[r2SCAN+rVV10] Nb (110) on top of HfN (110): work of separation = 3.80 J m⁻², adhesion energy Wad (capped at twice the metal's surface energy) = 3.80 J m⁻², contact angle θ = 58 °, interface distance d_int = 1.99 angstrom
[r2SCAN+rVV10] tetragonal NaMgAs (001) on tetragonal SrTiN₂ (001): work of separation = 0.54 J m⁻², smallest cross-interface atomic separation = 2.43 angstrom, interface dipole = 0.34 eV
[r2SCAN+rVV10] hexagonal Sm (0001) on tetragonal MoSi₂ (001): work of separation = 3.70 J m⁻², smallest cross-interface atomic separation = 2.85 angstrom, ΔΦ (Sm relative to MoSi₂) = -1.27 eV
[r2SCAN+rVV10] Ir(001) on CaWO4(001) (scheelite structure) (remark: this method failed a lab check: a work of adhesion's change between two substrates): work of separation = 0.94 J m⁻², adhesion energy Wad (capped at twice the metal's surface energy) = 0.94 J m⁻², contact angle θ = 137 °
[r2SCAN+rVV10] hexagonal WSe₂ (0001) on palmierite-type Ba₃V₂O₈ (0001): work of separation = 0.33 J m⁻², smallest cross-interface atomic separation = 3.57 angstrom, interface dipole = 0.40 eV
[r2SCAN+rVV10] Cd (0001) on top of N-terminated ε-TaN-structured TaN (11−21): work of separation = 1.28 J m⁻², adhesion energy Wad (capped at twice the metal's surface energy) = 0.92 J m⁻², contact angle θ = 0 °, interface distance d_int = 2.06 angstrom
[r2SCAN+rVV10] Nb (110) on top of BaO (110) (remark: this method failed a lab check: a work of adhesion's change between two substrates): work of separation = 1.76 J m⁻², adhesion energy Wad (capped at twice the metal's surface energy) = 1.76 J m⁻², contact angle θ = 107 °
[r2SCAN+rVV10] face-centered cubic Ac (111) on monoclinic V₂O₅ (001) (remark: this method failed a lab check: work of separation): work of separation = 5.03 J m⁻²
[r2SCAN+rVV10] cubic ZrRh₃ (110) on tetragonal Bi₂O₂Se (103) (remark: this method failed a lab check: work of separation): work of separation = 2.21 J m⁻²
[r2SCAN+rVV10] Ca (111) on top of Nb₂C (01−12): work of separation = 2.01 J m⁻², adhesion energy Wad (capped at twice the metal's surface energy) = 1.12 J m⁻², contact angle θ = 0 °, interface distance d_int = 2.12 angstrom
[r2SCAN+rVV10] MAX-phase Zr₂InN (0001) on cubic ZnSe₂ (110) (remark: this method failed a lab check: work of separation): work of separation = 3.53 J m⁻²
[r2SCAN+rVV10] cubic TiW (100) [bcc (100)] on tetragonal MoSi₂ (001): work of separation = 5.17 J m⁻², smallest cross-interface atomic separation = 2.64 angstrom, ΔΦ (TiW relative to MoSi₂) = -0.82 eV
[r2SCAN+rVV10] cubic TbHg (110) on trigonal Te (10-10) (remark: this method failed a lab check: work of separation): work of separation = 1.93 J m⁻²
[r2SCAN+rVV10] hexagonal Ru (10-11) on cubic BAs (110) (remark: this method failed a lab check: work of separation): work of separation = 3.71 J m⁻²
[r2SCAN+rVV10] P4/nmm ZrSiS(001) on Fm-3m PbS(110) (remark: this method failed a lab check: work of separation): work of separation = 0.35 J m⁻²
[r2SCAN+rVV10] hexagonal WSe₂ (0001) on rhombohedral ScCl₃ (0001): work of separation = 0.23 J m⁻², smallest cross-interface atomic separation = 3.57 angstrom, interface dipole = 0.05 eV
[r2SCAN+rVV10] bilayer GeAs: work of separation = 0.296 J m⁻², interfacial shear stiffness = 30.0 GPa/nm, van der Waals gap (nucleus to nucleus) = 1.873 angstrom
[r2SCAN+rVV10] NiAl(110) on TiSi2(111) (C54 structure) (remark: this method failed its lab check): work of separation = 2.60 J m⁻², adhesion energy Wad (capped at twice the metal's surface energy) = 2.60 J m⁻², contact angle θ = 73 °
[r2SCAN+rVV10] Chevrel-phase Mo₃Te₄ (11-20) on hexagonal Zr₅Ge₃ (10-10): work of separation = 2.25 J m⁻², smallest cross-interface atomic separation = 2.72 angstrom, ΔΦ (Mo₃Te₄ relative to Zr₅Ge₃) = 1.48 eV
[r2SCAN+rVV10] Ta (110) on top of AlN (11−20) (remark: this method failed its lab check): work of separation = 2.72 J m⁻², adhesion energy Wad (capped at twice the metal's surface energy) = 2.72 J m⁻², contact angle θ = 93 °
[r2SCAN+rVV10] hexagonal MoP (0001) on orthorhombic CoGe₂ (201): work of separation = 4.25 J m⁻², smallest cross-interface atomic separation = 2.48 angstrom, ΔΦ (MoP relative to CoGe₂) = -0.58 eV
[r2SCAN+rVV10] I4/mmm WSi2(001) on Fd-3m Lu2Ti2O7(100) (remark: this method failed a lab check: work of separation): work of separation = 1.73 J m⁻²
[r2SCAN+rVV10] Ag (001) on top of Zr-terminated ZrB₂ (0001): work of separation = 3.23 J m⁻², adhesion energy Wad (capped at twice the metal's surface energy) = 2.59 J m⁻², contact angle θ = 0 °, interface distance d_int = 2.45 angstrom
[r2SCAN+rVV10] β-DyH₂ (111) on cubic CdSe (110) (remark: this method failed a lab check: work of separation): work of separation = 1.06 J m⁻²